Zn$_{2}$Sn$_{2}$SbP$_{3}$ (C2) | r2SCAN+rVV10 | mass density 4.98 g/cm³ | ΔE vs. competing phases 32 meV atom⁻¹ | cohesive energy E$_{c}$ 3.14 eV atom⁻¹
chromium titanium telluride (Cr$_{2}$TiTe$_{4}$) (C2/m) | r2SCAN+rVV10 | volume per atom 24.9 Å3/atom
zinc palladium fluoride (ZnPdF$_{6}$) (R$\bar{3}$), temperature: 300 | PBEsol | κ$_{lat}$,c (300 K, BTE, PBEsol) 7.53 W/mK
calcium palladium silicide (Ca$_{3}$PdSi$_{3}$) (Cmcm), (021) slab | r2SCAN | WF 2.51 eV
HAsO2 (Pna21) | r2SCAN+rVV10 | calculated energy band gap 4.12 eV
zinc tantalum nitride (Zn$_{2}$TaN$_{3}$) (Cmc2$_{1}$), element: N, site: N1 | the Bethe-Salpeter equation for an X-ray absorption spectrum (on r2SCAN's bands) (remark: at one of N's 2 sites) | σ$_{abs}$ at the first N K-edge XAS peak (BSE) 2.67 Mb
lithium vanadium oxide (LiV$_{3}$O$_{6}$) (R3) | r2SCAN+U, with HSE06's ε∞ | static dielectric constant 23.4
MgZr(BO$_{3}$)$_{2}$ (R$\bar{3}$) | Boltzmann equation in the hybrid HSE06 | proportion of κ$_{lat}$ carried by interband phonon tunnelling at room temperature in HSE06 3.46 % | ratio of maximum to minimum directional lattice thermal conductivity at room temperature from the Boltzmann transport equation with HSE06 1.36 | lattice contribution to the thermal conductivity at room temperature, minimized over direction (Boltzmann equation, HSE06 hybrid functional) 7.02 W/mK | mean phonon Γ/ω (HSE06, 300 K) 1.3 % | average lattice thermal conductivity at room temperature from the Boltzmann transport equation (HSE06) 8.72 W/mK